Calculations on a (100) slab of MgRuGa (space group Amm2) (film 14.7 angstroms in thickness) with HISS (remark: doubtful: it includes the strain energy of another functional's geometry) yield a surface energy σ of 1.46 J/m².
With HSE06+D3(BJ), we obtain for a free-standing 2D crystal of HfVSe3Te (space group Cm) (1-layer) (remark: doubtful: it includes the strain energy of another functional's geometry) a formation energy per atom of -0.87 eV/atom.
Calculations on FeRh4CuGa2 (space group P4/mmm) with DFT-PBEsol yield a density of states within about 0.4 eV of the Fermi energy of 0.621 states/eV per atom, a spin polarisation near the Fermi level of -8.89 % and a maximum local spin moment of 3.213 μB.
Calculations on Ta6Nb (space group C2/m) with BEEF-vdW yield a density of states within about 0.2 eV of the Fermi energy of 1.367 states/eV per atom.
Calculations on Ru2Co2NiAl5 (space group Amm2) with DFT-HSE06 (remark: doubtful: it includes the strain energy of another functional's geometry) yield a formation energy per atom of -0.72 eV/atom.
Calculations on TaV2Ru (space group F-43m) with PET-OMat-S (machine-learned potential) yield a bulk modulus K of 216 GPa.
With N12-SX, we obtain for the (11-20) surface of InAl3As4 (space group P3m1) (8.2 Å film) a calculated minimum direct energy gap of 2.348 eV.
Calculations on the (001) surface of Zr4Ag (space group I4/mmm) (10.6 Å film) with HISS yield a density of states within about 0.2 eV of the Fermi energy of 0.846 states/eV per atom.
Calculations on a neutral vacancy on the chlorine sublattice in RbMnCl3 (space group Pm-3m) (40-atom supercell, referenced to the pure elements) with PET-OMat-S (machine-learned potential) yield an E_form of 3.15 eV.
With TPSS, we obtain for a free-standing 2D crystal of ScSCl (space group Pmmn) (2-layer) a reciprocal of the direction-averaged inverse hole effective mass of 0.454 m_e.
Calculations on a neutral N interstitial in Ba5TaN4F2 (space group Amm2) (36-atom cell) with DFT-r2SCAN yield a maximum atomic displacement in the host lattice of 3.242 angstrom.
Calculations on silver incorporated on the ruthenium sublattice in Ta3Ru (space group P4/mmm) (1/8 substitution) with DFT-r2SCAN (remark: doubtful: it includes the strain energy of another functional's geometry) yield a substitutional energy of 2.64 eV.
With DFT (LDA), we obtain for a (010) slab of Tl3Cd2I7 (space group Pbam) (film 7.4 angstroms in thickness) an electron affinity (EA) of 3.75 eV.
With DFT-HSE06, we obtain for the (100) surface of TaPt2Ni (space group Pmmn) (4.4 Å film) a calculated electronic band gap of 0.00 eV.
Calculations on Cd substituting for Ag in Sc2AgAl2 (space group P4/mbm) (1 in 6) with r²SCAN+SOC yield a density of states within about 0.4 eV of the Fermi energy of 0.629 states/eV per atom.
Calculations on neutral hydrogen in an interstitial position in Ca2NbN3 (space group Cmc2_1) (36-atom supercell) with DFT (LDA) yield a total spin moment per cell of 0.936 μB and a maximum local spin moment of 0.227 μB.